- CH<sub>3</sub>CH<sub>2</sub>OH(a) → CH<sub>3</sub>CH<sub>2</sub>O(a) + H(a) on the Ru(0001) surface with a preadsorbed chlorine density of 5.9 atoms/nm², A = 1.02 nm²: rev-vdW-DF2 (remark: not checked against measurements) ΔE<sub>r</sub> (each adsorbed species calculated separately) 0.03 eV
- In-Zn-O in the amorphous phase (In:Zn at. ratio 2:1), O atom (bonded to 3 In and 1 Zn at 1.93 to 2.20 Å), quenched sample no. 3, free of defects: LAK on r2SCAN geometries (remark: such values missed their lab check; a learned potential made the glass) ¹⁷O quadrupolar coupling constant C_Q -2.80 MHz
- amorphous In-Ga-Zn oxide (In:Ga:Zn = 3:1:2), In atom (bonded to 5 O; to 6 O without the defect; 3.93 Å from the defect) at an O vacancy holding two H (charge +2; as one H on metal and a hydroxyl; the missing O was bonded to 1 In and 2 Zn; nearest metals Zn at 1.9 Å, Zn at 2.0 Å, In at 2.1 Å, In at 3.3 Å and Ga at 3.4 Å): LAK on r2SCAN geometries (remark: such values missed their lab check, which had only other elements; a learned potential made the glass) ¹¹⁵In nuclear quadrupole coupling constant (C_Q) 264 MHz
- silicon-rich a-SiN:H ([H] = 13 at.%, cell composition Si<sub>52</sub>N<sub>56</sub>H<sub>16</sub>), reaction Si-H + HCl → Si-Cl + H2 of one molecule with one Si-H bond, H bound to 1 Si is displaced from Si with 1 H and 3 N ligands, at a single representative 1.48 Å bond: PBE0-D3(BJ) on r2SCAN+rVV10 geometries (remark: barely checked against measurements; the glass is a bond-switching model; probably about 0.2 eV too low, to judge by coupled cluster on molecules) transition-state energy relative to the gas-phase molecule and pristine glass 1.32 eV, barrier to reaction from the molecule's energetically most favourable state beside the bond 1.82 eV